Calculated properties

- W2IrCo (#139): PBEsol+DMFT largest long-lived d-shell local moment in the paramagnetic state 0.099 Bohr magnetons, largest instantaneous d-electron local moment 1.453 Bohr magnetons, quasiparticle mass renormalization 1.128
- monoclinic BaCO3 (P21/m), at 8 GPa: HSE06 calculated bandgap 6.60 eV
- Pd10ZnHg (#12): HSE06 electronic density of states near the Fermi level (within about 0.4 eV) 0.812 states/eV per atom
- InGa2Al3Sb6 (#156), at 3 GPa: PBEsol mean atomic volume 28.3 Å3/atom
- CrCdGaF6 (P312): LDA (remark: doubtful: it relaxed to a cell whose proportions differ from the given one's by over 8%) magnetic moment per atom 0.33 Bohr magnetons per atom
- Ga2O3 (P63/mmc): GFN1-xTB (tight binding) relative energy E_rel (reference: C2/m structure) 102.1 meV/atom
- ZnSbS (#31): PBEsol formation energy from the elements -0.25 eV/atom
- V2W (#139): RPA@r2SCAN formation energy from the elements -0.02 eV/atom